crystal, system, theory, remark, shortest bond length Si-Ge [Å], longest bond length Si-Ge [Å], bond length Si-O (to the adsorbate) [Å]
"Si0.5Ge0.5(100)-(2×1), with one H on each dimer atom", "surface Si atom (bonded to 3 Ge, and to O of the adsorbate; level with the adsorbate-free surface's top heavy atom) beside reacted acetone (turned into C3H7O (with H from the slab, on Si)), coverage 0.82 per nm²", r2SCAN+rVV10, one random arrangement of the alloy; other products may be lower, 2.39, 2.44, 1.65